First-principles data

formula  symmetry  system  functional  result
Mn2GeSe5  P-1  -  r²SCAN+rVV10  maximum local magnetic moment 4.03 μB; μ_0M_s 0.52 T; modulus of the electron spin polarization P(E_F) 88 %; magnetic energy difference ΔE = E_other − E_FM (lowest-energy other order) 18 meV per magnetic atom
NaCrTe2  P63/mmc  -  r2SCAN meta-GGA  volume 26.8 A^3/atom
Cr2V3N3  I4/mmm  no spin  r2SCAN meta-GGA  B_0 313 GPa
NiCo3Te8  P-3m1  -  r2SCAN meta-GGA  volume 23.5 A^3/atom